Simulation summary

Hf<sub>2</sub>ZrS<sub>4</sub>Se<sub>2</sub> (space group Cm) was studied in vdW-DF3-opt1, where its ΔH<sub>mix</sub> relative to Hf<sub>3</sub>S<sub>4</sub>Se<sub>2</sub> (P31m) and Zr<sub>3</sub>S<sub>4</sub>Se<sub>2</sub> (P31m) equals 0.403 meV atom⁻¹.